Calculations on the C_O–V_O complex in monoclinic zirconium(IV) oxide (charge -1, spin 1/2, on the O site with 4 Zr at a mean 2.21 Å and the O site with 3 Zr at a mean 2.09 Å, about C1 symmetry, nucleus: Zr with 5 O at 2.07 to 2.32 Å and 1 C at 2.10 Å, 3.47 Å from the atom with the most spin) with PBEsol on HSE06 geometries yield a ∫(ρ↑ − ρ↓) dV over the atom's Voronoi cell of 0.161 electrons.